Relaxed structures from a DFT study of interstitial F near the interface of amorphous HfO2 on amorphous InGaZn4O7

They can include metastable forms and reference structures, such as a clean host or a free molecule. Learned potentials proposed many of the starting structures, and made any amorphous part.

A periodic cell (FGa22Hf80In22O314Zn88, charge -1), relaxed in HSE06:
527
Lattice="11 11 0 -11 11 0 0 0 26.5684" pbc="T T T"
O -6.635 8.581 0.109
O 4.389 8.625 0.099
O -0.065 7.118 0.55
O 2.942 17.44 0.601
O -0.057 18.11 0.552
O 2.934 6.492 0.659
In 1.495 13.54 0.82
In 1.457 2.504 0.851
O -4.258 8.944 0.927
O 6.772 8.955 0.891
O -1.295 9.506 0.883
O -1.296 20.486 0.889
Zn 0.152 21.775 1.037
Zn -3.663 7.092 1.101
Zn 0.14 10.806 1.058
Zn -3.659 18.088 1.101
O -4.841 5.541 1.317
O -4.841 16.543 1.339
Zn -8.162 8.347 1.401
Zn 2.86 8.381 1.425
O 1.87 9.989 1.412
Zn -5.093 12.75 1.404
Zn 5.902 12.789 1.42
O 1.279 15.485 1.442
O 1.291 4.471 1.456
O -9.164 9.939 1.515
O -5.87 10.948 1.524
O 5.177 10.97 1.501
In -3.041 10.479 1.583
In 7.974 10.499 1.561
O -0.138 1.574 2.017
Zn 4.411 6.041 1.969
O -0.123 12.597 2.011
Zn 4.404 17.028 1.951
Zn 3.329 11.074 2.129
Zn -0.842 7.917 2.18
Zn -7.706 11.046 2.174
Zn -0.835 18.915 2.186
O -3.171 12.404 2.298
O 7.822 12.42 2.279
O 2.637 12.879 2.438
Zn -5.495 9.132 2.51
Zn 5.533 9.139 2.477
O -8.384 12.858 2.471
O -5.605 14.194 2.561
O 5.425 14.209 2.612
O -2.103 4.112 2.685
Zn -4.082 4.373 2.702
O -2.119 15.104 2.691
Zn -4.1 15.344 2.712
Ga -1.7 2.35 2.76
O -2.573 7.229 2.782
Ga -1.695 13.348 2.763
O -2.574 18.226 2.782
O -6.81 7.796 2.863
O 4.215 7.819 2.87
Zn 1.48 5.168 3.201
Zn 1.473 16.163 3.191
O 3.462 5.412 3.603
O -3.975 9.934 3.579
O 7.039 9.938 3.563
O 3.454 16.404 3.591
Zn 0.983 1.84 3.721
O 0.116 6.496 3.663
Zn 0.995 12.838 3.7
In -7.258 14.199 3.721
In 3.745 14.204 3.728
O 0.11 17.487 3.669
O -0.745 9.163 3.92
O -0.751 20.152 3.933
O -7.036 10.58 4.031
O 3.96 10.597 3.998
In -1.953 5.692 4.123
In -1.965 16.685 4.124
O 1.732 3.524 4.424
Zn 8.2 8.65 4.415
Zn -2.8 8.657 4.422
Zn -5.236 11.199 4.418
Zn 5.767 11.192 4.407
O 1.731 14.517 4.415
O -1.041 1.869 4.497
O -1.037 12.873 4.498
O -3.902 4.873 4.626
Ga 3.606 7.038 4.607
O 2.181 8.354 4.579
O -3.918 15.866 4.628
Ga 3.597 18.027 4.604
O 2.174 19.345 4.599
Zn -0.872 10.938 4.723
Zn 10.132 10.931 4.725
Ga 0.399 7.943 4.776
Ga 0.393 18.932 4.784
O -5.984 13.076 5.043
O 5.017 13.067 5.04
O -9.737 11.297 5.101
O 1.268 11.3 5.086
Ga -8.28 10.02 5.185
Ga 2.732 10.03 5.17
Zn -4.633 14.358 5.519
Zn 6.369 14.356 5.491
O -2.719 7.183 5.665
O -5.962 7.384 5.692
O 5.042 7.386 5.7
O -2.725 18.177 5.67
Zn 1.048 4.676 5.9
O -0.955 4.948 5.858
Zn 1.044 15.673 5.89
O -0.962 15.946 5.861
Zn -1.433 3.049 6.097
Zn -4.482 6.145 6.077
O -2.121 10.421 6.106
O 8.887 10.419 6.112
Zn -1.434 14.045 6.101
Zn -4.485 17.144 6.082
O 2.379 6.085 6.227
O 2.38 17.078 6.214
O -5.013 10.834 6.405
O 5.995 10.829 6.395
O 0.083 7.935 6.579
Ga 1.19 12.338 6.644
O 0.08 18.924 6.591
Ga 1.189 1.333 6.659
O -3.231 13.412 6.746
O 7.77 13.413 6.738
Zn -5.7 8.946 6.832
Zn 5.311 8.947 6.839
Zn -6.327 12.314 6.78
Zn 4.681 12.31 6.775
O 0.472 2.982 6.921
O -7.737 9.488 6.904
O 3.276 9.493 6.886
Ga 7.667 11.5 6.948
O 0.474 13.987 6.916
O -5.636 15.515 6.906
O 5.365 15.506 6.885
Ga -3.338 11.5 6.953
In -1.54 6.563 7.317
Zn -0.83 9.574 7.345
In -1.542 17.553 7.325
O -8.144 12.113 7.407
O 2.86 12.112 7.383
Zn -0.838 20.562 7.357
Zn 3.714 5.331 7.472
Zn 3.716 16.321 7.453
Zn 2.004 18.673 7.549
Zn 2.002 7.675 7.554
O 0.11 0.282 7.717
O 0.096 11.307 7.708
O -3.37 5.541 7.987
O -3.362 16.53 8.009
O -4.736 8.329 8.424
O 6.272 8.325 8.43
In 6.585 14.681 8.431
Ga -8.329 10.452 8.504
Ga 2.681 10.462 8.488
O -5.76 13.039 8.513
O 5.25 13.034 8.506
In -4.423 14.681 8.454
Zn 0.637 3.888 8.717
O -0.324 5.572 8.72
O -1.65 8.406 8.718
Zn 0.653 14.891 8.708
O -0.315 16.573 8.734
O -1.647 19.392 8.737
O 3.483 6.882 8.781
O -3.327 11.258 8.761
O 7.685 11.253 8.755
O 3.492 17.883 8.763
O 2.598 4.157 8.923
O 1.454 9.113 8.85
O 2.613 15.153 8.888
O 1.46 20.088 8.878
Zn -7.683 13.368 9.216
Zn 3.334 13.372 9.204
Ga 0.255 0.918 9.448
Ga 0.266 11.943 9.439
In -4.246 6.495 9.613
O -6.807 10.246 9.64
O 4.205 10.247 9.623
Zn -5.263 11.547 9.631
Zn 5.759 11.537 9.614
In -4.237 17.491 9.631
Zn -6.443 8.304 9.69
Zn 4.572 8.301 9.687
O -0.317 2.588 9.809
In -3.34 9.357 9.822
In 7.682 9.353 9.842
O -8.947 11.793 9.829
O 2.068 11.812 9.806
O -0.301 13.61 9.821
O 5.373 15.933 10.039
O -5.628 15.932 10.059
In -0.132 8.96 10.231
In -0.123 19.928 10.255
In 3.317 5.542 10.436
O -0.889 10.922 10.379
O 10.11 10.885 10.381
Zn 8.284 12.369 10.44
O -3.622 14.128 10.424
O 7.388 14.14 10.403
In 3.312 16.547 10.409
Ga -0.704 5.94 10.454
Zn -2.728 12.358 10.454
Ga -0.708 16.906 10.47
O -2.544 6.114 10.868
O -4.783 8.035 10.933
O 6.238 8.041 10.936
O -2.546 17.094 10.896
O 0.519 7.176 11.013
O -6.927 13.12 11.042
O 4.095 13.12 11.037
O -4.088 11.024 11.116
O 6.935 11.025 11.108
O 0.492 18.149 11.074
Zn -5.426 14.364 11.381
Zn 5.587 14.383 11.363
O -2.036 8.887 11.461
In 3.381 11.035 11.542
O -2.022 19.871 11.501
Zn -2.529 4.278 11.632
O -7.269 7.321 11.581
O 3.764 7.326 11.575
In -7.651 11.026 11.557
O -0.5 4.58 11.698
Zn -2.556 15.259 11.676
O -0.533 15.566 11.742
Zn -0.216 2.639 11.766
Zn -0.239 13.631 11.78
O 1.63 9.936 11.938
Zn 2.042 8.068 12.047
O -9.394 9.912 11.99
O 2.466 15.699 12.111
Zn 2.015 19.032 12.125
O 2.456 4.706 12.173
Zn -1.556 10.63 12.241
Zn 9.466 10.627 12.253
O 9.116 12.608 12.311
O -1.911 12.607 12.353
Zn 2.778 13.726 12.392
Zn -2.719 7.415 12.516
Zn -8.203 13.693 12.456
Ga -5.84 7.997 12.601
Ga 5.193 8.012 12.6
O -6.253 9.803 12.626
O 4.789 9.822 12.612
Zn -2.67 18.38 12.55
O 1.037 1.892 12.985
Zn -4.589 10.803 12.976
Zn 6.455 10.819 12.972
O 1.055 12.9 12.965
Zn 0.645 5.467 13.06
O -5.829 14.977 13.202
O 5.183 14.996 13.196
Zn 0.406 16.561 13.164
O -4.471 7.006 13.405
O 6.559 7.009 13.417
O -7.244 12.003 13.466
O 3.76 11.993 13.46
O -2.772 4.11 13.551
O -2.809 15.079 13.595
O 1.471 7.182 13.654
Zn -9.941 10.872 13.728
Zn 1.067 10.897 13.678
O 1.454 18.148 13.74
Zn 3.541 4.947 13.842
O -0.733 9.962 13.831
O 6.611 12.627 13.838
Zn 3.492 16.009 13.756
O -1.453 6.687 13.853
O -4.466 12.593 13.869
Ga -2.742 13.26 13.93
Ga 8.337 13.288 13.897
O -1.392 17.629 13.902
O -0.782 20.97 13.895
Zn -4.466 5.084 13.96
Zn -4.483 16.08 13.976
Zn -0.213 8.109 14.286
O -3.769 9.546 14.258
O 7.232 9.575 14.293
O 2.98 14.188 14.435
Zn -0.235 19.127 14.398
O 2.937 3.146 14.485
O -0.045 4.324 14.621
O -6.505 8.119 14.616
O 4.533 8.159 14.606
Zn -6.969 10.228 14.567
Zn 4.094 10.284 14.574
Hf 4.855 13.241 14.691
O -0.096 15.27 14.693
Hf -6.174 13.199 14.798
O -8.843 9.685 14.935
O 2.205 9.767 14.889
Hf 1.082 2.687 14.999
Hf 1.144 13.717 14.978
O 9.409 12.58 15.214
Hf -1.699 5.303 15.341
O -1.853 12.46 15.312
Hf 2.568 7.73 15.354
Hf -2.18 10.241 15.384
Hf 8.807 10.269 15.427
Hf 2.566 18.688 15.443
O 3 5.774 15.489
Hf -4.459 7.843 15.507
Hf 6.559 7.854 15.51
Hf -1.714 16.262 15.478
O 3.1 16.738 15.492
O -3.725 5.889 15.604
O -9.976 11.846 15.608
O 0.945 11.897 15.588
O -3.714 16.898 15.62
O -6.352 11.54 15.989
O 4.806 11.684 16.01
O -6.023 14.95 15.973
O 0.663 7.754 16.092
O -2.497 8.279 16.132
O 5.105 14.765 16.073
O -2.477 19.303 16.12
O -2.775 3.78 16.227
O 0.647 18.718 16.173
O -2.796 14.774 16.324
O -0.599 9.872 16.52
O 7.597 11.462 16.532
O -0.631 20.881 16.588
O 1.755 3.346 16.826
O -3.309 11.037 16.77
O 1.792 14.349 16.803
O -5.192 9.093 16.929
Hf -9.624 10.317 16.929
Hf 1.384 10.304 16.856
F -4.59 13.099 16.872
O -5.592 6.571 17.018
O 5.37 6.6 16.967
O 5.898 9.119 16.966
O 2.935 8.775 17.118
Hf 3.309 4.665 17.172
O -1.179 6.003 17.154
O -8.098 8.77 17.215
Hf 8.757 13.093 17.23
Hf 3.393 15.619 17.18
Hf -4.472 15.74 17.334
O -1.212 16.966 17.288
Hf -4.385 4.733 17.376
Hf -2.421 12.984 17.366
Hf -0.816 8.009 17.476
Hf -5.146 11.123 17.595
Hf -0.783 18.964 17.582
Hf 5.889 11.08 17.651
O 2.016 11.731 18.039
O -0.779 3.505 18.118
Hf 4.478 7.944 18.142
O -9 11.765 18.102
O -0.807 1.01 18.245
Hf -6.473 7.96 18.166
O -0.821 11.919 18.234
O -0.839 14.364 18.171
O 7.259 13.883 18.329
O 3.013 17.238 18.336
O 2.981 6.271 18.376
Hf 0.902 2.332 18.529
Hf 0.915 13.297 18.459
O -6.134 15.25 18.467
O 4.915 15.275 18.529
O 0.497 9.328 18.572
O -3.397 14.369 18.715
O -3.475 16.986 18.726
O 0.361 20.483 18.684
O -3.315 5.852 18.751
O -2.186 8.752 18.939
O 4.75 9.894 18.929
O -2.229 19.707 18.889
O -6.168 9.927 18.954
O 7.524 11.314 18.989
O -3.415 11.716 19.002
O 2.313 3.837 19.207
Hf -1.45 5.135 19.202
O -5.914 12.55 19.232
O 5.108 12.489 19.202
O 2.347 14.805 19.153
Hf -1.868 15.802 19.241
O 0.246 6.835 19.314
O 0.477 18.065 19.353
Hf 9.395 10.615 19.565
Hf -1.673 10.704 19.612
O -5.346 7.474 19.839
O 5.557 7.453 19.825
Hf 1.835 16.703 20.042
Hf 1.819 5.693 20.122
Hf -6.815 14.241 20.088
Hf 4.183 14.217 20.089
Hf 7.628 7.669 20.182
Hf -3.32 7.739 20.293
Hf 7.215 13.001 20.307
O -2.369 3.667 20.407
Hf 1.066 8.802 20.37
Hf 1.101 19.782 20.415
O 0.631 2.019 20.529
Hf -6.623 11.013 20.534
Hf 4.39 10.963 20.543
O 0.763 12.939 20.453
O -8.568 10.337 20.573
O 2.421 10.311 20.582
Hf -3.757 13.102 20.57
O -0.085 15.677 20.602
O 2.684 7.575 20.708
O 2.777 18.552 20.701
O -0.066 4.688 20.751
O 9 12.152 20.816
O -2.022 17.404 20.798
O -1.913 12.261 20.915
O -2.384 14.751 20.939
O -2.027 6.439 20.95
O -0.139 10.351 21.026
O 5.885 14.404 21.114
O -5.15 14.532 21.139
O -0.12 21.351 21.066
O 3.534 5.012 21.201
O 3.396 12.643 21.224
O -7.664 12.693 21.194
O 3.498 15.908 21.219
O 8.36 9.522 21.274
O -2.682 9.601 21.287
O -4.822 11.502 21.407
O 6.195 11.497 21.407
Hf -0.998 2.759 21.573
Hf -0.709 13.774 21.573
Hf -6.302 7.423 21.685
Hf 4.673 7.389 21.677
Hf -9.415 11.729 21.833
O 4.743 9.443 21.883
O -6.283 9.471 21.89
Hf 1.652 11.702 21.881
O 6.729 7.936 22.097
O -0.055 8.009 22.068
O -0.084 18.948 22.073
O -4.267 8.015 22.164
O 1.376 5.933 22.348
O 1.338 16.882 22.288
Hf -0.856 16.878 22.368
Hf -0.794 5.907 22.487
O -5.228 5.904 22.619
Hf 6.672 9.985 22.636
O 5.654 5.917 22.709
Hf -4.427 10.054 22.748
O 7.842 13.545 22.666
O -3.529 13.361 22.786
O 1.572 14.133 22.815
Hf -1.126 9.892 22.856
O -0.14 12.134 22.936
Hf -1.088 20.851 22.856
O -0.152 1.165 22.951
O 1.749 3.243 22.996
O -9.445 9.681 22.988
O 1.633 9.754 23.023
Hf -4.481 15.116 23.024
Hf 6.502 15.07 22.968
Hf 2.816 15.564 23.108
O -0.695 3.948 23.204
Hf 2.954 4.684 23.15
O -0.731 14.959 23.224
O 3.541 7.315 23.38
Hf 1.526 7.731 23.447
O -2.764 16.53 23.372
O 3.564 18.311 23.357
O -2.723 5.476 23.461
O 8.294 10.891 23.533
Hf 1.513 18.644 23.453
O -2.73 10.873 23.617
O 4.552 14.493 23.606
O -6.388 14.5 23.681
O -2.153 8.268 23.775
O -8.617 11.946 23.761
O 2.389 11.99 23.819
O -2.192 19.294 23.795
Hf -3.889 7.079 24.085
Hf 7.092 7.098 24.099
O -5.313 11.523 24.251
O 5.717 11.661 24.258
Hf 0.524 2.469 24.498
O -0.04 6.733 24.482
O -4.963 8.861 24.51
O 6.08 8.923 24.453
Hf 0.478 13.439 24.516
O -0.072 17.712 24.488
Hf 7.748 12.499 24.621
O -0.223 9.691 24.744
Hf -3.321 12.51 24.686
O 2.401 16.693 24.777
O -0.245 20.681 24.766
Zn -1.884 4.13 24.88
O 2.465 5.657 24.878
Hf -6.962 12.864 24.852
Hf 4.08 12.883 24.858
Zn -1.864 15.167 24.924
Hf -9.184 10.407 24.978
Hf 1.848 10.431 25.035
O -3.77 14.65 25.015
O 7.131 14.553 24.954
O -1.475 2.119 25.107
O -1.496 13.075 25.074
O -5.404 6.103 25.236
O 5.593 6.143 25.286
O 2.12 8.409 25.283
O 2.12 19.392 25.265
Hf -7.099 7.138 25.43
Hf 3.886 7.155 25.47
O 2.353 13.968 25.508
O 2.394 2.87 25.608
Hf -1.15 8.107 25.638
Hf -1.162 19.09 25.642
O -0.016 4.109 25.737
O -7.372 11.011 25.776
O 3.67 11.037 25.779
O -0.048 15.094 25.753
O -2.812 7.019 25.905
O -2.814 17.976 25.901
O 0.805 0.868 26.036
Hf 5.568 10.186 26.039
Hf -5.48 10.157 26.071
O 0.816 11.906 26.053
O -3.775 11.372 26.349
O 7.289 11.377 26.297
O -5.837 13.571 26.331
Zn -5.093 15.407 26.286
Zn 5.887 15.403 26.261
Hf 1.078 5.646 26.399
O 5.041 13.636 26.416
Hf 1.071 16.649 26.367
